Calculated properties

Ba2 Pt9 Sr1 (No. 166)
functional: r2SCAN
⟨q_Bader⟩(Ba): 1.25 e
⟨q_Bader⟩(Sr): 1.48 e
⟨q_Bader⟩(Pt): -0.44 e

Hf2 Nb1 O1 Ti1 (No. 123)
functional: r2SCAN
⟨q_Bader⟩(Hf): 0.83 e
⟨q_Bader⟩(Ti): 0.88 e
⟨q_Bader⟩(Nb): -0.99 e
⟨q_Bader⟩(O): -1.55 e